compound & system & method & remark & result \\
\hline
clean Pt(111) surface & reaction Ru(tmm)(CO)3 → C7H5O3Ru* + H* (by C-H scission; Ru(tmm)(CO)3 = tricarbonyl(trimethylenemethane)ruthenium), A = 1.07 nm² per cell & r2SCAN+rVV10 & this method missed its lab check on barriers; its electronic state is in doubt & transition-state energy relative to the separated reactants -3.03 eV \\
bare W(110) & reaction Hf(NEtMe)4 → Hf(NEtMe)3* + NEtMe* (Hf(NEtMe)4 = tetrakis(ethylmethylamido)hafnium) at a full inhibitor layer of butanal (bound by butanal → C4H7O* + ½ H2; 4.0 per nm²), 1.48 nm² cell & r2SCAN+rVV10 & not checked against measurements; from a constrained structure, not a true saddle; the inhibitors move aside, over an unknown barrier & transition-state energy relative to the separated reactants 3.34 eV; transition-state energy relative to the adsorbed state 4.09 eV; shift of the transition-state energy by the inhibitor, inhibited less uninhibited surface, each at its best site 6.61 eV \\
amorphous SiO2 surface with an OH density of 4.1 nm⁻² & reaction MoF6 → MoF5* + F* at a full inhibitor layer of acetylacetone (enol) (bound by Hacac → C5H7O2* + H*; 0.7 per nm²), A = 1.45 nm² per cell & optB88-vdW//r2SCAN+rVV10 & not checked against measurements; from a constrained structure, not a true saddle; one patch of a glass that a learned potential made; the slab has a lower form & transition-state energy relative to the separated reactants 0.17 eV; transition-state energy relative to the adsorbed state 1.02 eV \\
β-Si3N4(0001) surface terminated with 6.0 OH nm⁻² and 6.0 NH nm⁻² & reaction O-H* + Ru(tmm)(CO)3 → O-Ru(CO)3(tmm·H)* (Ru(tmm)(CO)3 = tricarbonyl(trimethylenemethane)ruthenium) at a full inhibitor layer of bis(dimethylamino)dimethylsilane (bound by SiMe2(NMe2)2 + H* → SiC4H12N* + C2H7N; 2.0 per nm²), A = 1.50 nm² per cell & r2SCAN+rVV10 & not checked against measurements; a structure isn't fully relaxed; from a constrained structure, not a true saddle; the slab has a lower form & transition-state energy relative to the separated reactants 3.63 eV; transition-state energy relative to the adsorbed state 4.00 eV; shift of the transition-state energy by the inhibitor, inhibited less uninhibited surface, each at its best site 2.79 eV \\
clean Cu(111) surface & reaction SiH3(NiPr2) → C6H16NSi* + H* (by C-H scission; SiH3(NiPr2) = (diisopropylamino)silane) at a full inhibitor layer of aniline (bound by aniline → C6H6N* + ½ H2; 5.4 per nm²), A = 1.48 nm² per cell & rev-vdW-DF2//r2SCAN+rVV10 & not checked against measurements; a surface atom is drawn up, over an unknown barrier; from a constrained structure, not a true saddle & transition-state energy relative to the separated reactants 2.91 eV; transition-state energy relative to the adsorbed state 3.31 eV; shift of the transition-state energy by the inhibitor, inhibited less uninhibited surface, each at its best site 2.57 eV \\
bare Mo(110) & reaction [C4H7O]* + Mo(CO)6 → [C4H7O]Mo(CO)5* + CO at a full inhibitor layer of butanal (bound by butanal → C4H7O* + ½ H2; 5.9 per nm²), 1.54 nm² cell & r2SCAN+rVV10 & not checked against measurements; from a constrained structure, not a true saddle & transition-state energy relative to the separated reactants 3.75 eV; transition-state energy relative to the adsorbed state 4.26 eV \\
glassy Si4O5N2 & reaction Si-O + NH3 → Si-NH2 + H-O of one molecule with one Si-O bond, single site chosen for a low-energy transition state: bond length 1.65 Å, Si under attack with 2 O and 2 N neighbors, departing O with 2 Si neighbors and a bond angle of 91° & rev-vdW-DF2 on r2SCAN+rVV10 geometries & barely checked against measurements; a learned potential made the glass; probably about 0.2 eV too low, to judge by coupled cluster on molecules & barrier height ΔE‡ relative to the infinitely separated molecule and glass 0.43 eV; activation energy relative to the molecule's lowest-energy state next to the bond 0.54 eV \\
amorphous HfO2 with 6.7 OH per nm² & reaction O-H* + Ru(EtCp)2 → O-Ru(EtCp)* + EtCpH (Ru(EtCp)2 = bis(ethylcyclopentadienyl)ruthenium) at a full inhibitor layer of butylphosphonic acid (bound by BuPO3H2 + OH* → PC4H10O3* + H2O; 3.3 per nm²), less one molecule per cell,, 1.19 nm² cell & r2SCAN+rVV10 & not checked against measurements; an unconfirmed saddle; one patch of a glass that a learned potential made & transition-state energy relative to the separated reactants 0.69 eV; transition-state energy relative to the adsorbed state 1.99 eV; shift of the transition-state energy by the inhibitor, inhibited less uninhibited surface, each at its best site 0.02 eV \\
clean Ru(0001) surface & reaction Hf(NMe2)4 → C8H23HfN4* + H* (by C-H scission; Hf(NMe2)4 = tetrakis(dimethylamido)hafnium) at a full inhibitor layer of hexafluoroacetylacetone (enol) (bound by Hhfac → C5HO2F6* + ½ H2; 2.5 per nm²), A = 1.57 nm² per cell & optB88-vdW//r2SCAN+rVV10 & not checked against measurements; the inhibitors move aside, over an unknown barrier & transition-state energy relative to the separated reactants -0.23 eV; transition-state energy relative to the adsorbed state 0.86 eV; shift of the transition-state energy by the inhibitor, inhibited less uninhibited surface, each at its best site 2.50 eV \\
amorphous SiBCN network in which 8% of the atoms are hydrogen (simulation cell Si28B24N54C8H10) & reaction Si-N + NH3 → Si-NH2 + H-N of one molecule with one Si-N bond, reaction at one typical 1.74 Å bond, where the attacked Si has 4 N ligands and the departing N binds 1 B and 2 Si at 116° and 121° to that bond & r2SCAN on r2SCAN+rVV10 geometries & barely checked against measurements; the glass is a bond-switching model; other bonds change too; this glass's gap and easiest reactions may be those of defects; probably about 0.2 eV too low, to judge by coupled cluster on molecules; the attacked bond doesn't fully break & barrier height ΔE‡ relative to the infinitely separated molecule and glass 2.58 eV; activation energy relative to the molecule's lowest-energy state next to the bond 1.91 eV \\
clean Co(0001) surface & reaction Ru(EtCp)2 → C14H17Ru* + H* (by C-H scission; Ru(EtCp)2 = bis(ethylcyclopentadienyl)ruthenium) at a full inhibitor layer of (dimethylamino)trimethylsilane (bound by SiMe3(NMe2) → SiC5H14N* + ½ H2; 2.0 per nm²), less one molecule per cell,, A = 1.47 nm² per cell & optB88-vdW//r2SCAN+rVV10 & not checked against measurements; the top may be a constrained point on the way into the layer & transition-state energy relative to the separated reactants -0.21 eV; transition-state energy relative to the adsorbed state 1.29 eV; shift of the transition-state energy by the inhibitor, inhibited less uninhibited surface, each at its best site 0.24 eV \\
amorphous Al2O3 surface with an OH density of 7.2 nm⁻² & reaction O-H* + MoO2Cl2 → O-MoO2Cl* + HCl at a full inhibitor layer of butylphosphonic acid (bound by BuPO3H2 + OH* → PC4H10O3* + H2O; 5.4 per nm²), A = 1.11 nm² per cell & rev-vdW-DF2//r2SCAN+rVV10 & not checked against measurements; from a constrained structure, not a true saddle; one patch of a glass that a learned potential made; the reference layer relaxed to a lower form; the slab has a lower form & transition-state energy relative to the separated reactants 5.51 eV; transition-state energy relative to the adsorbed state 5.82 eV \\
wurtzite CoO(0001) with 5.7 bridging OH per nm² (a model of cobalt's native oxide) & reaction O-H* + HfCl4 → O-HfCl3* + HCl, 1.40 nm² cell & rev-vdW-DF2//r2SCAN+rVV10 & r2SCAN+rVV10 missed its lab check on barriers; other bonds change too; the products lie above the transition state; the saddle covers only an earlier part of the step; the saddle covers only part of the step; this method nearly closes the oxide's gap & transition-state energy relative to the separated reactants -2.06 eV \\
amorphous Ta2O5 surface with an OH density of 4.7 nm⁻² & reaction [C6H6N]* + MoCl5 → Cl* + [C6H6N]MoCl4 at a full inhibitor layer of aniline (bound by aniline + OH* → C6H6N* + H2O; 3.9 per nm²), less one molecule per cell,, A = 1.27 nm² per cell & HSE06-D3(BJ)//r2SCAN+rVV10 & not checked against measurements; an unconfirmed saddle; one patch of a glass that a learned potential made; the slab has a lower form & transition-state energy relative to the separated reactants -0.87 eV \\
TiN(111), with a full layer of O in the places of the next N, and H on one O in three & reaction O-H* + Mo(NMe2)4 → O-Mo(NMe2)3* + HNMe2 (Mo(NMe2)4 = tetrakis(dimethylamido)molybdenum), 0.93 nm² cell & optB88-vdW//r2SCAN+rVV10 & r2SCAN+rVV10 missed its lab check on barriers; from a constrained structure, not a true saddle & transition-state energy relative to the separated reactants -1.25 eV \\
native oxide of tungsten, modeled as amorphous WO3 with 4.1 OH per nm² & reaction Hf(NMe2)4 → HfC8H24N4(H2)* (in which the surface's O-H bond parts, with what it took from the surface in brackets; Hf(NMe2)4 = tetrakis(dimethylamido)hafnium) at a full inhibitor layer of (dimethylamino)trimethylsilane (bound by SiMe3(NMe2) + H* → SiC3H9* + C2H7N; 2.7 per nm²), less one molecule per cell,, A = 1.46 nm² per cell & r2SCAN+rVV10 & not checked against measurements; an unconfirmed saddle; one patch of a glass that a learned potential made & transition-state energy relative to the separated reactants -0.06 eV; transition-state energy relative to the adsorbed state 0.70 eV \\
model native oxide of Mo: a-MoO3, 4.1 OH nm⁻² & reaction O-[C6H11]* + HfCl4 → O-HfCl3* + [C6H11]Cl at a full inhibitor layer of 3-hexyne (bound by hexyne + H* → C6H11*; 2.7 per nm²), A = 1.46 nm² per cell & r2SCAN+rVV10 & not checked against measurements; from a constrained structure, not a true saddle; its electronic state is in doubt; one patch of a glass that a learned potential made; other bonds change too & transition-state energy relative to the separated reactants -0.49 eV; transition-state energy relative to the adsorbed state 0.50 eV \\
clean C54-TiSi2(001) & reaction Hf(NEtMe)4 → C12H31HfN4* + H* (by C-H scission, with further changes of bonds; Hf(NEtMe)4 = tetrakis(ethylmethylamido)hafnium), A = 1.57 nm² per cell & optB88-vdW//r2SCAN+rVV10 & r2SCAN+rVV10 missed its lab check on barriers; other bonds change too; the slab has a lower form & transition-state energy relative to the separated reactants -2.00 eV \\
amorphous Si40O70 (SiOₓ, x = 1.75) & reaction Si-O + H2O → Si-OH + H-O of one molecule with one Si-O bond, lowest obtained in a survey of bonds of the same type & r2SCAN on r2SCAN+rVV10 geometries & barely checked against measurements; the glass is a bond-switching model; probably about 0.2 eV too low, to judge by coupled cluster on molecules & barrier height ΔE‡ relative to the infinitely separated molecule and glass 0.48 eV \\